According to DFT-r2SCAN, Rb3ScB2O6 (space group P-3m1) has a volume per atom of 14.9 Å³/atom.
At the DFT-r2SCAN level, ZnPt2Hf (space group I4/mmm) shows a number of electrons in occupied 5d states per Hf atom of 3.2, a hafnium 5d band centre (filled states only, Fermi level at zero) of -3.82 eV, a number of electrons in occupied 5d states per Pt atom of 9.0, a platinum 5d band centre (filled states only, Fermi level at zero) of -4.45 eV, a number of electrons in occupied 3d states per Zn atom of 9.9 and a zinc 3d band centre (filled states only, Fermi level at zero) of -8.12 eV.
At the DFT-r2SCAN level, PtZnBa2O6 (space group Fm-3m) shows a spectral position of the reflectivity minimum of 550 nm and a reflectivity at the bottom of the spectral dip of 9 %.
When V11Ge8 (Pnma) is measured, the density is 6.89 g/cm³ (orthorhombic). At the DFT-r2SCAN level, V11Ge8 (space group Pnma) shows a modulus of elasticity in shear of 101 GPa, a Young modulus of 241 GPa, a Poisson's ratio ν of 0.19, a ρ of 7.06 g/cm³, an inverse volume compressibility of 129 GPa and an A^U of 0.06.
At the DFT-r2SCAN level, CuLu2BaO5 (space group Pnma) shows a bulk modulus B of 141 GPa.
At the DFT-r2SCAN level, GaIn5Rh6 (space group Cmmm) shows a Rh 4d projected DOS at the Fermi level (states/eV per Rh atom) of 0.79, an In 5s projected DOS at the Fermi level (states/eV per In atom) of 0.019, an In 5p projected DOS at the Fermi level (states/eV per In atom) of 0.25, a Ga 4s projected DOS at the Fermi level (states/eV per Ga atom) of 0.017 and a Ga 4p projected DOS at the Fermi level (states/eV per Ga atom) of 0.24.
According to DFT-r2SCAN, RhBaSbO6 (space group P312) has a volume per atom of 15.4 Å³/atom.
According to DFT-r2SCAN, Sn2CoSc2 (space group I41/amd) has a volume-normalised absorption cross-section of a small spherical particle in water over 400–700 nm of 12 μm²/μm³ and a volume-normalised absorption cross-section of a small spherical particle in water over 700–1350 nm of 3.9 μm²/μm³.